DFT results

rev-vdW-DF2 predicts that SiH3/Si-terminated NbSi2(10-12) with an F precoverage of 16.3 nm⁻² (periodic surface cell of 1.53 square nanometres) (remark: the surface itself rearranges; the layer rearranges into a higher form than its reference, and a lower one may exist; the layer has a lower arrangement that the search missed; may include a further rebuilding of the surface) has a nearest-neighbor distance from adsorbate Si to surface Si of 2.42 angstrom and a maximum Si–H bond distance in the adsorbate of 1.49 angstrom.
rev-vdW-DF2 predicts that SiH2I adsorbed on Si-terminated tetragonal MoSi2(112) precovered with 9.7 CO per nm² (periodic surface cell of 1.24 square nanometres) (remark: the surface itself rearranges; an adsorbed state may be short-lived; the layer has a lower arrangement that the search missed; may include a further rebuilding of the surface) has a nearest-neighbor distance from adsorbate Si to surface Si of 2.39 angstrom, a maximum Si–H bond distance in the adsorbate of 1.49 angstrom and a Si-I bond length of the adsorbed species of 2.46 angstrom.
rev-vdW-DF2 gives SiH3 adsorbed on Si-terminated PtSi(011) (axes b < a < c) precovered with 15.8 Si per nm² (1.58 nm² cell) (remark: the surface itself rearranges; the layer rearranges into a lower form than its reference; the search may have missed a lower arrangement of the layer) a nearest-neighbor distance from adsorbate Si to surface Si of 2.35 angstrom and a Si-H bond length of the adsorbed species of 1.49 angstrom.